Calculated properties

According to DFT-r2SCAN, the (11-20) surface of Nb3V4Sn2 in P-3m1 (4.5 Å film) has a surface energy of 1.89 J/m².
According to DFT-PBEsol, the (101̄0) Zr₆RuIn surface in R3̄ (film 9.3 angstroms in thickness) has a surface energy of 1.88 J/m².
According to DFT-r2SCAN, the (100) CsGaH₄ surface in Pnma (film 4.9 angstroms in thickness) (remark: doubtful: the cells may differ in a second way, such as a distortion that only some of them made, so their differences needn't come from the stated change) has a surface energy of 0.12 J/m².
According to DFT-PBEsol, the (112̄0) surface of cobalt monoaluminide (CoAl) in P3m1 (film 4.0 angstroms in thickness) has a surface energy of 1.95 J/m².
According to WC, the (101) Zr₂TiZn₃ surface in P4/mmm (film 12.2 angstroms in thickness) (remark: doubtful: it includes the strain energy of another functional's geometry) has a surface energy of 2.08 J/m².
According to r²SCAN+rVV10, the (101̄0) Mn₆Ge₂P surface in P6̄2m (film 10.9 angstroms in thickness) (remark: doubtful: it includes the strain energy of another functional's geometry) has a surface energy of 1.96 J/m².
According to vdW-DF-cx, the (100) CsTaSBr₄ surface in C2 (film 11.3 angstroms in thickness) (remark: doubtful: it includes the strain energy of another functional's geometry) has a surface energy of 0.14 J/m².
According to DFT-r2SCAN, the (100) Rb₂RuCl₄Br₂ surface in I4/mmm (film 10.7 angstroms in thickness) (remark: doubtful: the reference from which the result counts may be unsound) has a surface energy of 0.10 J/m².